Compound & Symmetry & Method & Result \\
\hline
BaCaMgGa & #216 & r2SCAN & mean Bader charge (Ba) 0.93 e; mean Bader charge (Ca) 1.28 e; mean Bader charge (Mg) -0.52 e; mean Bader charge (Ga) -1.68 e \\
GaCrIrO6 & P42nm & r2SCAN+U & mean Bader charge (Ga) 2.04 e; mean Bader charge (Cr) 2.02 e; mean Bader charge (Ir) 2.17 e; mean Bader charge (O) -1.04 e \\
Cs3InP2 & P-1 & r2SCAN+rVV10 & mean Bader charge (Cs) 0.70 e; mean Bader charge (In) 0.67 e; mean Bader charge (P) -1.39 e \\
BaAg₂Au₄ & #139 & r2SCAN & mean Bader charge (Ba) 1.36 e; mean Bader charge (Ag) 0.16 e; mean Bader charge (Au) -0.42 e \\